First-principles data

- clean Ir(111) surface, band of the symmetric C-H stretch of CH2 bonded to C and Ir (mixed with the antisymmetric C-H stretch of CH3 bonded to C; one mode per cell) at the reacting site after the step ZnEt2 → ZnEt* + Et*, cell area 1.0 nm²: r²SCAN+rVV10 (remark: noisy force constants; the product may have lower forms) Cartesian force constant between the bond's two atoms (along the bond) 29.4 eV/Å²
- α-cristobalite SiO2(101) with 4.9 single silanols per nm², band of the free O-H stretch of hydrogen-bonded OH2 bonded to Y (one mode per cell) at the reacting site before the step Y-O-H* + HfCl4 → Y-O-HfCl3* + HCl (earlier: YCp3 binds at O-H and loses Cp as CpH, then H2O replaces the grafted group's Cp with OH, releasing CpH (twice)), 1.6 nm² cell: r²SCAN+rVV10 (remark: one OH had gained or lost an atom beforehand, which the equation doesn't show; noisy force constants) Cartesian force constant between the bond's two atoms (along the bond) 49.1 eV/Å²